Simulation summary

KTlBaCl6 (P-31c) / r²SCAN+rVV10 / occupied Ba 5p band centre relative to the VBM -10.51 eV / occupation n_3p per Cl atom 5.6 / occupied Cl 3p band centre relative to the VBM -0.93 eV
HfAl2 (Fd-3m) / r2SCAN / C11 283 GPa / C12 50.3 GPa / C44 101 GPa
Zr4AgAu3 (P4mm) / r2SCAN / occupation n_4d per Zr atom 3.1 / band center ε_4d − EF of occupied Zr states -1.82 eV / occupation n_4d per Ag atom 9.7 / band center ε_4d − EF of occupied Ag states -5.37 eV / occupation n_5d per Au atom 9.6 / band center ε_5d − EF of occupied Au states -5.15 eV
Ca2MgBiN (P4/mmm) / r2SCAN / magnitude of the Mg quadrupole coupling constant 23.5 MHz / highest NQR transition frequency for Mg 7.04 MHz / zz component of the Bi electric-field-gradient tensor in its principal axis system -37.7 ×10²¹ V/m² / ηQ(Bi) 0.00 / magnitude of the Bi quadrupole coupling constant 385 MHz / highest NQR transition frequency for Bi 64.2 MHz
SrLa2Zn6 (P6/mmm) / r2SCAN / nearest-neighbour Zn–Zn distance 2.64 Å / NN La–Zn separation 3.27 Å / NN Sr–Zn separation 3.27 Å
YAgS2 (R-3m) / HSE06 / calculated bandgap 3.10 eV
Y2RhZn3 (Cm) / r2SCAN / colour parameter L* 81 / CIELAB red-green coordinate a* 2 / CIELAB b* (+ yellow, − blue) 5 / chroma C* 5
Rb5Au2Te (I4/mcm) / r2SCAN / Re(ε) at 633 nm 3.5 / imaginary dielectric function ε2(633 nm) 0.49
Hf3Pd4Bi4 (I-42m) / r2SCAN / electron effective mass m* 0.22 m_0
Sc3Zn2Sn (Cmmm) / r2SCAN / occupation n_3d per Sc atom 2.1 / band center ε_3d − EF of occupied Sc states -1.71 eV / occupation n_3d per Zn atom 9.9 / band center ε_3d − EF of occupied Zn states -7.37 eV / occupation n_5s per Sn atom 1.4 / band center ε_5s − EF of occupied Sn states -8.10 eV
Y11Pt4Al9 (Cmmm) / r2SCAN / NN Y–Pt separation 2.78 Å / nearest-neighbour Al–Al distance 2.84 Å / NN Pt–Al separation 2.85 Å / NN Y–Al separation 3.12 Å
Ag2Au5Al2 (C2/m) / r2SCAN / colour parameter L* 89 / CIELAB red-green coordinate a* -2 / CIELAB b* (+ yellow, − blue) 7 / chroma C* 8